Calculated properties

rhombohedral Ba3NiO4 [R-3c, #167], +2.4% strain along the [11-20] axis, no transverse cell relaxation | r2SCAN (remark: doubtful: two programs disagree under PBEsol) | strain energy: 4.456 meV per atom
BeCd3Se2Te2 [C2] | PBEsol (remark: doubtful) | one-third of the trace of the high-frequency dielectric tensor: 8.155 | direction-averaged n(0): 2.856
tetragonal MgZn4Se5 [I-4, #82] | LDA | volume: 22.6 Å^3/atom
rhombohedral MgCdZn3S5 [R3m, #160] | HSE06 (remark: without LO-TO splitting) | highest optical phonon frequency at Γ: 395 1/cm
trigonal Ca2Al2Se5 [P-3m1, #164], +1.5% (0001) biaxial strain | PBEsol+D3(BJ) | strain energy: 3.038 meV per atom | average of the two in-plane principal stresses (tension taken as positive): 1.354 GPa
tetragonal Li2ScBS4 [I-4, #82] | r2SCAN | calculated smallest valence-to-conduction band gap at the same k-point: 3.000 eV
tetragonal Ti2Au [I4/mcm, #140] | LDA | electronic density of states near the Fermi level (within about 0.2 eV): 1.466 states/eV per atom
rhombohedral TeSe2 [R-3m, #166], +1% (0001) biaxial strain | rev-vdW-DF2 | strain energy: 1.348 meV per atom | average of the two in-plane principal stresses (tension taken as positive): 0.792 GPa